First-principles data

The (11-20) surface of CdZn3Se2Te2 (P3m1) (10.5 Å thick layer) was studied in HSE06, where its mean NN distance equals 2.516 Å, its height difference between the highest and lowest nuclei in the film equals 9.592 Å and its smallest interatomic separation equals 2.380 Å.
The (0001) surface of Mg3Zr4 (P6_3/m) (7.5 Å thick layer) was studied in r2SCAN, where its mean NN distance equals 3.058 Å, its height difference between the highest and lowest nuclei in the film equals 5.218 Å and its smallest interatomic separation equals 2.965 Å.
Ni substituting for Zn in chalcopyrite ZnSiP2 (I-42d) (1 in 8) was studied in HSE06, where its calculated E_gap (HOMO-LUMO) equals 0.000 eV, its cell spin magnetic moment equals 2 μ_B and its maximum local spin moment equals 1.113 μ_B.
The (10-10) surface of Hf3Au2CuAl3 (P-62m) (5.8 Å thick layer) was studied in optPBE-vdW, where its average DOS within approximately ±0.2 eV of the Fermi level equals 0.907 states/eV per atom.
A Zr atom occupying a Nb lattice site (7-fold site) in Nb2B3 (Cmcm) (doped with 25% zirconium) was studied in optB88-vdW, where its average DOS within approximately ±0.4 eV of the Fermi level equals 0.276 states/eV per atom.
Within BEEF-vdW, the neutral H interstitial in YZr3N4 (Cmmm) (32 atoms per supercell) is found to have an average DOS within approximately ±0.4 eV of the Fermi level of 0.289 states/eV per atom.
Within PBEsol, KCaBiI6 (P312) is found to have a softest optical mode frequency at q = 0 (negative if unstable) of 13.19 cm-1.
Within HSEsol, an isolated sheet of yttrium(III) iodide is found to have an E_vac − E_VBM of 7.31 eV.
An Ir atom occupying a Co lattice site (site 2 of 8) in Co4Pd3 (P3m1) (doped with 12.5% iridium) was studied in r2SCAN, where its unit-cell parameter a equals 2.670 Å, its cell parameter along the c axis equals 29.70 Å, its mean dopant–neighbour distance over the 12 closest atoms equals 2.685 Å and its volumetric strain based on volume per atom equals 2.248 %.
The (100) surface of In3B2PAs4 (Imm2) (7.6 Å thick layer) was studied in rev-vdW-DF2, where its average DOS within approximately ±0.2 eV of the Fermi level equals 0.121 states/eV per atom.
The (100) surface of Cs2MgBr4 (I4/mmm) (5.4 Å thick layer) was studied in HSE06, where its calculated smallest direct gap equals 5.176 eV.
Within r2SCAN, the (100) surface of cesium monouranate (I4/mmm) (8.7 Å thick layer) is found to have an electron affinity χ of 2.01 eV.
Bi substituting for Mo (site 1 of 2) in TaWMo2Se8 (Cm) (1 in 4) was studied in r2SCAN (remark: doubtful: it includes the strain energy of another functional's geometry), where its energy of substitution equals 4.82 eV.
Within PBEsol, the (110) surface of half-Heusler ErNiSb (F-43m) (6.6 Å thick layer) is found to have a WF of 3.71 eV.
Within MACE-MPA-0 (machine-learned potential), In2Au2Sn (P-3m1) is found to have a softest optical mode frequency at q = 0 (negative if unstable) of 36.36 cm-1.
MgTi2Ir2 (P4/mbm) was studied in PBEsol, where its c33 equals 349.9 GPa, its c44 equals 43.67 GPa, its Hill-averaged Poisson ratio equals 0.359, its isotropic aggregate VP equals 4.886 km/s, its transverse elastic wave velocity in the polycrystal equals 2.294 km/s and its θD^el equals 304.6 K.